DFT results

Calculations on Sr2GaSi3 in Pmm2, No. 25 with r²SCAN yield a mean Bader charge on strontium atoms of 1.32 e, a mean Bader charge on gallium atoms of -0.45 e and a mean Bader charge on silicon atoms of -0.73 e.
With r²SCAN, we obtain for SrWON2 in P21/c a mean Bader charge on strontium atoms of 1.59 e, a mean Bader charge on tungsten atoms of 2.67 e, a mean Bader charge on oxygen atoms of -1.32 e and a mean Bader charge on nitrogen atoms of -1.47 e.